First-principles data

compound	system	theory	remark	transition-state energy (relative to the separated reactants) [eV]	activation barrier (from the adsorbed state) [eV]
amorphous SiO₂ film surface with an areal OH density of 4.1/nm²	reaction [C2H3O2]* + Ru(dmbd)(CO)3 → [C2H3O2]Ru(dmbd)(CO)2* + CO (Ru(dmbd)(CO)3 = tricarbonyl(2,3-dimethylbutadiene)ruthenium) at a full inhibitor layer of acetic acid (bound by AcOH + OH* → C2H3O2* + H2O; 3.4 per nm²), supercell area of 1.45 nm²	r²SCAN+rVV10	not checked against measurements; an unconfirmed saddle; one patch of a glass that a learned potential made; the slab has a lower form	0.94	1.72